Compound & Symmetry & Case & Functional & Remark & Result & measured \\
\hline
Ti6Bi2P & P-62m & - & MACE-MPA-0 (machine-learned potential) & without LO-TO splitting & highest zone-center phonon frequency 426 cm⁻¹ & - \\
AuSbSn & #166 & - & LDA & - & formation energy -0.07 eV per atom & - \\
CuCPS & #6 & - & r²SCAN & - & density 3.090 g/cm³; mean distance to the nearest neighbour 1.766 Å & - \\
Pd₈InSn₂ & #12 & - & r²SCAN & - & formation energy -0.47 eV per atom & - \\
2H-YCuO₂ & #194 & under biaxial strain of -1.2% in the (101̄0) plane & PBEsol & - & volume 14.8 Å³ per atom & - \\
Sc₂GeO₄ & #166 & 6 GPa & r²SCAN & - & mean electron effective mass 0.62 electron masses & - \\
KLuO₂ & #194 & - & HSE06 & - & computed smallest direct gap 5.319 eV & - \\
EuMnAlIn₂ & #123 & - & rMS-RPBEl & - & density of states within about 0.2 eV of the Fermi level 1.323 states/eV per atom; spin polarisation near the Fermi level 75.13 %; largest spin moment on one atom 6.596 μB & - \\
C₆N₆O₃ & #14 & 4 GPa & HSE06+D3(BJ) & - & lowest optical phonon at the zone centre (negative if imaginary) 32.75 cm⁻¹ & - \\
WGe2 & I4/mmm & -2.4% biaxial strain in the (110) plane & optB88-vdW & - & density of states within about 0.2 eV of the Fermi level 0.285 states/eV per atom; mean Fermi velocity 4.363 10⁵ m/s; energy relative to the unstrained cell 22.49 meV/atom; mean in-plane stress, positive in tension -10.22 GPa & - \\
hexagonal close-packed Ar & - & 4 GPa & HSE06+D3 & - & lattice constant a 3.378 Å; lattice constant c 5.515 Å; density 2.435 g/cm³; mean distance to the nearest neighbour 3.377 Å; shortest distance from Ar to its first shell of neighbours 3.377 Å; longest distance from Ar to its first shell of neighbours 3.378 Å & Ar (fcc, Fm-3m) at ambient pressure: density = 1.771 g/cm³ (0 K); Ar (β, hP2, P63/mmc) at ambient pressure: a = 3.76, c = 6.141 Å (below 83.8 K) \\
W₂Cu₅Pt₇Pd₂ & #121 & - & PET-OMat-S (machine-learned potential) & - & lowest optical phonon at the zone centre (negative if imaginary) 68.15 cm⁻¹ & - \\
Ga5P3As2 & C2 & - & SevenNet-0 (machine-learned potential) & - & volume 21.9 Å³ per atom & - \\
Cd2Hg3S5 & R3m & +2.4% uniaxial strain along [1-100] & PET-MAD-S 1.6 (machine-learned potential) & - & volume 26.0 Å³ per atom & - \\
Sc2CuGe3 & P-6m2 & - & HSE06 & - & formation energy -0.48 eV per atom & - \\
Ga₄B₃P₇ & #146 & - & r²SCAN & - & hole mass (harmonic mean over directions) 0.277 m_e & - \\
CuAuSn & I4/mmm & - & r2SCAN+SOC & - & density of states within about 0.2 eV of the Fermi level 0.286 states/eV per atom & - \\
C₁₈H₁₄O₂S₂ & #2 & 4 GPa & r2SCAN+D3(BJ)-ATM & doubtful & hole mass (harmonic mean over directions) 1.241 m_e & - \\
TlMgSbBr₆ & #149 & - & PBEsol & without LO-TO splitting & highest zone-center phonon frequency 241 cm⁻¹ & - \\
AgLi₂IrH₆ & #164 & - & PET-MAD-S 1.6+D3(BJ) (machine-learned potential) & - & volume 10.0 Å³ per atom & - \\
Ca₃Hg₂As₄ & #12 & - & PBEsol & without LO-TO splitting & highest zone-center phonon frequency 221 cm⁻¹ & - \\
Fe₂PdMn₆ & #12 & - & PBEsol & not the ground state; doubtful & volume 11.0 Å³ per atom & - \\
Nb₂WCo₄Cu & #47 & - & TM & doubtful: it includes the strain energy of another functional's geometry & formation energy 0.01 eV per atom & - \\
ordered In₀.₇₅Ga₀.₂₅As₀.₇₅Sb₀.₂₅ & #38 & - & HSE06 & - & bulk modulus 57 GPa & - \\